DFT results

Q: What does RPBE//rev-vdW-DF2 give for the dissociation of Ru(TMM)(CO)2* into Ru(CO)2* and TMM* on Ru(10-15) (tmm: trimethylenemethane) (remark: the saddle is mainly another motion than the bond's breaking)?
A: The activation energy (Ea) relative to the adsorbed reactant state is 0.27 eV.

Q: What does rev-vdW-DF2 give for the dissociation of adsorbed CH3NC(CH3)NCH2O into adsorbed CH3NC(CH3)NCHO and H on Cu(111) (remark: this method missed its lab check)?
A: The activation energy (Ea) relative to the adsorbed reactant state is 0.81 eV.

Q: What does RPBE//rev-vdW-DF2 give for the reaction (CH3)3CNH2* → CH3C(CH3)CH3* + NH2* on Mo/N-terminated β-Mo2N(001)?
A: The activation energy (Ea) relative to the adsorbed reactant state is 1.45 eV and the transition-state energy relative to the gas-phase reactant is 0.99 eV.

Task: estimate the rev-vdW-DF2 result for the elementary step SiHBr3* → SiBr3* + H* on the Si-terminated (210) surface of TiSi (cell with b < c < a) (remark: this method missed its lab check; it probably has a faster way to split).
Answer: activation energy (Ea) relative to the adsorbed reactant state 0.01 eV and transition-state energy relative to the gas-phase reactant -1.79 eV

Task: estimate the rev-vdW-DF2 result for the reaction Rh(CH3CH(CH2)CH3)Cl2* → Rh(CH3C(CH2)CH3)Cl2* + H* on Al/Rh-terminated RhAl(110) (remark: this method missed its lab check; the saddle is mainly another motion than the bond's breaking; further bonds break past the saddle).
Answer: activation energy (Ea) relative to the adsorbed reactant state 0.27 eV

Task: estimate the optB88-vdW//rev-vdW-DF2 result for the elementary step Ti(NH3)F3* → Ti(NH3)F2* + F* at the N/Ti-terminated (100) surface of TiN (remark: the same calculation in rev-vdW-DF2 missed its lab check).
Answer: activation energy (Ea) relative to the adsorbed reactant state 1.10 eV

Task: estimate the rev-vdW-DF2 result for the dissociation of adsorbed SiH2Br2 into adsorbed SiH2Br and Br on Mo(110) (remark: this method missed its lab check; it probably has a faster way to split; further bonds break past the saddle).
Answer: activation energy (Ea) relative to the adsorbed reactant state 0.08 eV and transition-state energy relative to the gas-phase reactant -2.64 eV

Q: What does r²SCAN+rVV10//rev-vdW-DF2 give for the reaction CH2CCHCCH* → CH2CCHC* + CH* on Al-terminated θ-CuAl2(001) (remark: the same calculation in rev-vdW-DF2 missed its lab check)?
A: The activation energy (Ea) relative to the adsorbed reactant state is 0.94 eV and the transition-state energy relative to the gas-phase reactant is -2.72 eV.

Q: What does r²SCAN+rVV10//rev-vdW-DF2 give for the dissociation of adsorbed CF2 into adsorbed CF and F on Ir(111) (remark: the same calculation in rev-vdW-DF2 missed its lab check)?
A: The activation energy (Ea) relative to the adsorbed reactant state is 0.32 eV.

Q: What does RPBE//rev-vdW-DF2 give for SiH2OC(CH3)(CHC(CH3)(O))* → acac* + SiH2* on Ni/Si-terminated NiSi(111) (acac: acetylacetonate) (remark: a lower path, on which other bonds change too, may exist)?
A: The activation energy (Ea) relative to the adsorbed reactant state is 0.71 eV.

Q: What does RPBE//rev-vdW-DF2 give for the dissociation of adsorbed CH3CHCH2 into adsorbed CH3CHCH and H on Rh(211)?
A: The activation energy (Ea) relative to the adsorbed reactant state is 0.40 eV and the transition-state energy relative to the gas-phase reactant is -0.37 eV.

Q: What does optB88-vdW//rev-vdW-DF2 give for the dissociation step SiCl2CH3(a) → CH3(a) + SiCl2(a) on the Si-terminated (10-11) slab of hexagonal MoSi2 (remark: the same calculation in rev-vdW-DF2 missed its lab check)?
A: The activation energy (Ea) relative to the adsorbed reactant state is 0.73 eV.

Q: What does r²SCAN+rVV10//rev-vdW-DF2 give for the reaction SiH2Br2* → SiHBr2* + H* on Si-terminated NbSi2(10-12) (remark: the same calculation in rev-vdW-DF2 missed its lab check; it probably has a faster way to split)?
A: The activation energy (Ea) relative to the adsorbed reactant state is 0.01 eV and the transition-state energy relative to the gas-phase reactant is -1.03 eV.

Task: estimate the rev-vdW-DF2 result for SiHCl3* dissociation to SiCl3* + H* on Si-terminated RhSi(011), a MnP-type structure indexed with b < a < c (remark: this method missed its lab check).
Answer: activation energy (Ea) relative to the adsorbed reactant state 0.04 eV and transition-state energy relative to the gas-phase reactant -0.46 eV

Task: estimate the rev-vdW-DF2 result for Al(CH3)2I* → Al(CH3)2* + I* on the Al-terminated Al3Ta(110) surface (remark: this method missed its lab check; the top lies below the separated reactants or products).
Answer: activation energy (Ea) relative to the adsorbed reactant state 0.25 eV and transition-state energy relative to the gas-phase reactant -1.37 eV

Task: estimate the RPBE//rev-vdW-DF2 result for transfer of one H atom from adsorbed cyclo[CH2CH2CH2CH2CH] to the surface, giving cyclo[CH2CH2CH2CHCH]*, on the aluminum-terminated (100) facet of RuAl.
Answer: activation energy (Ea) relative to the adsorbed reactant state 1.10 eV

Q: What does rev-vdW-DF2 give for the reaction Al(CH3)3F* → Al(CH3)3* + F* on Al-terminated γ-TiAl(110) (remark: this method missed its lab check; the surface itself rearranges; DFT didn't follow the whole path; further bonds break past the saddle)?
A: The activation energy (Ea) relative to the adsorbed reactant state is 0.70 eV.

Q: What does r²SCAN+rVV10//rev-vdW-DF2 give for the reaction SiH2Cl* → SiH2* + Cl* on W(110) (remark: the same calculation in rev-vdW-DF2 missed its lab check)?
A: The activation energy (Ea) relative to the adsorbed reactant state is 0.39 eV.

Q: What does r²SCAN+rVV10//rev-vdW-DF2 give for the dissociation of adsorbed CH3C(NH)NH2 into adsorbed CH3C(N)NH2 and H on Co(0001) (remark: the same calculation in rev-vdW-DF2 missed its lab check)?
A: The activation energy (Ea) relative to the adsorbed reactant state is 0.91 eV and the transition-state energy relative to the gas-phase reactant is -0.73 eV.

Task: estimate the r²SCAN+rVV10//rev-vdW-DF2 result for CN(ads) → C(ads) + N(ads) over Al-terminated Al3Ti (110) (remark: the same calculation in rev-vdW-DF2 missed its lab check).
Answer: activation energy (Ea) relative to the adsorbed reactant state 1.03 eV

Task: estimate the optB88-vdW//rev-vdW-DF2 result for CHC(ads) → CH(ads) + C(ads) on Si-terminated NiSi2(111) (remark: the same calculation in rev-vdW-DF2 missed its lab check; the surface itself rearranges).
Answer: activation energy (Ea) relative to the adsorbed reactant state 2.26 eV

Q: What does rev-vdW-DF2 give for SiIOCH3(a) → CH3O(a) + SiI(a) at the Si-terminated TaSi2(10-12) surface (remark: this method missed its lab check; a pose with a barely broken bond is lower)?
A: The activation energy (Ea) relative to the adsorbed reactant state is 0.03 eV.

Task: estimate the RPBE//rev-vdW-DF2 result for the elementary step CH3CHCH* → CH3CCH* + H* at the Co/Si-terminated (100) surface of CoSi (remark: a much lower path may exist).
Answer: activation energy (Ea) relative to the adsorbed reactant state 1.64 eV

Q: What does optB88-vdW//rev-vdW-DF2 give for the reaction NHN* → NH* + N* on Ni(111) (remark: the same calculation in rev-vdW-DF2 missed its lab check)?
A: The activation energy (Ea) relative to the adsorbed reactant state is 0.66 eV.